Calculated properties

Within PBEsol, 8H-silicon carbide (at 2 GPa) is found to have a theoretical bandgap of 1.7 eV. As measured, SiC (8H, P63mc) at ambient pressure has a band gap of 2.86 eV (indirect, exciton gap).
Within PBEsol, monoclinic Rh$_{4}$IrPtCu$_{6}$ (Cm) is found to have a ΔH$_{f}$ of 0.1 eV per atom.
Within PBEsol+DMFT, tetragonal AgCuAsO$_{4}$ (I-4) (+1.5% shear strain between [100] and [001]) is found to have a max. long-lived d moment (PM state) of 0.888 μ_B and a highest instantaneous on-site magnetic moment of the d electrons of 0.961 μ_B.
Within HSE06, cubic Rb$_{3}$AsSe$_{4}$ (I-43m) is found to have a ΔH$_{f}$ of -0.9 eV per atom.
cubic TiIrP (F-43m) was studied in LDA, where its harmonic mean of the directional hole effective masses equals 0.500 m₀.
cubic Ba$_{2}$SiGeO$_{6}$ (Fm-3m) was studied in MACE-MPA-0 (machine-learned potential), where its mean atomic volume equals 12 Å³ per atom.
ScAlO3 (Pm-3m) was studied in SevenNet-l3i5 (machine-learned potential), where its Voigt–Reuss–Hill shear modulus equals 111.6 GPa, its aggregate Young's modulus Y (VRH) equals 286.2 GPa, its C$_{11}$ equals 353.2 GPa, its C$_{12}$ equals 151.3 GPa, its C$_{44}$ equals 119.4 GPa and its isotropic Poisson ratio (VRH) equals 0.282. When ScAlO3 (perovskite, Pnma) is measured, the shear modulus is 140 GPa (isotropic aggregate value).
Within SevenNet-l3i5 (machine-learned potential), tetragonal ZrRh$_{2}$Ni (P4/mmm) is found to have a C$_{44}$ of 65.51 GPa, an isotropic Poisson ratio (VRH) of 0.355, a longitudinal wave velocity of the polycrystalline aggregate of 5.255 km/s, a v$_{t}$ (polycrystal) of 2.494 km/s and an elastic Debye temperature θ$_{D}$ of 338.4 K.
Within r²SCAN+rVV10, orthorhombic ScCoC$_{2}$ (Amm2) is found to have a mean atomic volume of 10 Å³ per atom.
Within r²SCAN+D3(BJ)-ATM, BaZrS3 (R-3c) (remark: doubtful) is found to have an average electronic part of the relative permittivity of 8.364 and an isotropically averaged refractive index n(λ → ∞) of 2.892.
Within DSH+SOC, ZrCoBi (F-43m) (-1% uniaxial strain along [110]) is found to have a theoretical bandgap of 0.8 eV.
Within AK13, monoclinic In$_{2}$AlP$_{2}$As (Cm) is found to have a harmonic mean of the directional hole effective masses of 0.322 m₀.
Within rSCAN, cubic Ba$_{2}$RuGaO$_{6}$ (Fm-3m) (remark: not the ground state) is found to have a harmonic mean of the directional hole effective masses of 2.219 m₀ and a largest single-site spin moment (m$_{max}$) of 1.937 μ_B.
Within HSE03, trigonal Fe$_{7}$Al$_{2}$ (P-3m1) is found to have a net spin moment of 2.1 μB per atom.
Within vdW-DF, rhombohedral BaSrPdGa (R3m) (at 2 GPa) is found to have a theoretical bandgap of 0.0 eV.
Within OFR2, orthorhombic Ti$_{3}$MoIr$_{2}$ (Cmmm) is found to have an electronic density of states near the Fermi level (within about 0.2 eV) of 0.416 states/eV per atom.
Within GAM, PdCuGa2 (Fm-3m) is found to have a lowest zone-center optical phonon frequency (negative if imaginary) of 139.7 cm^-1.
Within PBEsol, cubic Sr$_{8}$RuIr$_{3}$ (Pm-3m) is found to have an a of 7.130 Å, a density ρ of 6.317 g/cc and an average nearest-neighbor distance of 3.086 Å.
Within HSE12s, tetragonal Y$_{2}$ZnAl (P4/mmm) is found to have a bulk elastic modulus of 63 GPa.
Within PBEsol, La3SbBiAs (C2/c) (at 1.5 GPa) is found to have an electronic density of states near the Fermi level (within about 0.4 eV) of 0.224 states/eV per atom.
rhombohedral In$_{5}$NP$_{4}$ (R3m) (+3% uniaxial strain along [0001]) was studied in HISS, where its mean atomic volume equals 23 Å³ per atom.
orthorhombic V$_{5}$Al (Cmmm) (at 5 GPa) was studied in rMS-RPBEl, where its mean atomic volume equals 13 Å³ per atom.
Within PBEsol, rhombohedral La$_{2}$NCl (R-3m) (on the lattice of La2CCl) (remark: doubtful: two programs disagree under PBEsol) is found to have a bare c-axis plasma frequency ω$_{p}$,c of 0.746 eV and a ρλ product along [001] of 254.9 10⁻¹⁶ Ω m².
Within r2SCAN, MoIr2Zn (P4/mmm) is found to have a ΔH$_{f}$ of -0.3 eV per atom.